- otherwise clean Si(001)-2×1, reaction BH2* → BH* + H* (decomposition of an adsorbed fragment; the group's H moves to a surface Si atom that is three or more bonds from its site, and its B atom bonds to a surface Si atom that is two bonds from its site) at the two atoms of one dimer (Si-BH2 and Si-H), 2.36 nm² cell: transition-state theory on rev-vdW-DF2//r2SCAN+rVV10 (remark: r2SCAN+rVV10 missed its lab check on barriers; a bare dimer is flat rather than buckled in some state; a spin crossing wasn't calculated; a structure isn't fully relaxed; its electronic state is in doubt; the surface rearranged as it relaxed) log10 k (k in s⁻¹) at 400 °C 0.6, log10 k (k in s⁻¹) at 600 °C 3.6, log10 k (k in s⁻¹) at 800 °C 5.5, log10 k (k in s⁻¹) at 1000 °C 6.7
- silanol-terminated SiO2(101) in the α-cristobalite structure, αOH = 4.9 OH/nm² (single silanols only), reaction O-MoCl3(OH)* + H2O → O-MoCl2(OH)2* + HCl (co-reactant's ligand exchange; following O-H* + MoCl5 → O-MoCl4* + HCl and then O-MoCl4* + H2O → O-MoCl3(OH)* + HCl; the grafted Mo is bonded to one O of the surface), surface supercell of 1.63 nm²: transition-state theory on HSE06-D3(BJ)//r2SCAN+rVV10 with a ωB97M-V cluster correction (remark: r2SCAN+rVV10 missed its lab check on barriers; the products lie above the transition state) log10 of the rate constant in s⁻¹ from the adsorbed state at 400 °C 5.1
- H-covered Si(001)-2×1, reaction SiHCl3(g) + H* → SiHCl2* + HCl(g) (exchange with a surface group; the two bonds swap partners) at a surface Ge atom next to Ge, 2.36 nm² cell: transition-state theory on ωB97M-V//r2SCAN+rVV10 (remark: not checked against measurements) log10 of the rate constant in s⁻¹ from the adsorbed state at 800 °C 3.7, log10 of the rate constant in s⁻¹ from the adsorbed state at 1000 °C 5.1